At the SevenNet-l3i5 (machine-learned potential) level, monoclinic ordered Ga0.8Al0.2P0.8Sb0.2 [Cm] shows a modulus of rigidity (Hill average) of 36.02 GPa, a VRH Young's modulus of 91.74 GPa, a highest phonon frequency at q = 0 for the cell used in the calculation of 404.1 cm-1, a polycrystalline Poisson's ratio ν (Hill average) of 0.273, a theoretical Vickers hardness (Hv, empirical model) of 5.439 GPa and a polycrystalline longitudinal sound velocity of 5.316 km/s.

At the Stillinger-Weber (force field) level, monoclinic ordered ZnTe0.25S0.5Se0.25 [Pm] shows a modulus of rigidity (Hill average) of 35.67 GPa, a VRH Young's modulus of 93.98 GPa, a highest phonon frequency at q = 0 for the cell used in the calculation of 430.8 cm-1, an enthalpy of mixing ΔH_mix from the Amm2 end members Zn4S3Se and Zn4Te3Se of 38.95 meV/atom, a polycrystalline Poisson's ratio ν (Hill average) of 0.317 and a polycrystalline longitudinal sound velocity of 5.257 km/s.

At the GFN1-xTB (tight binding) level, monoclinic ordered Ge0.25Si0.75 [C2/m] shows a modulus of rigidity (Hill average) of 43.50 GPa, a VRH Young's modulus of 110.7 GPa, a polycrystalline Poisson's ratio ν (Hill average) of 0.273, a theoretical Vickers hardness (Hv, empirical model) of 6.568 GPa, a polycrystalline longitudinal sound velocity of 6.943 km/s and a transverse elastic wave velocity in the polycrystal of 3.881 km/s.

At the SevenNet-0+D3(BJ) (machine-learned potential) level, hexagonal ordered W0.25Mo0.75S2 [P-6m2] shows a modulus of rigidity (Hill average) of 32.93 GPa, a VRH Young's modulus of 86.08 GPa, a C11 of 210.4 GPa, a C12 of 109.6 GPa, a C13 of 17.70 GPa and a C33 of 79.83 GPa.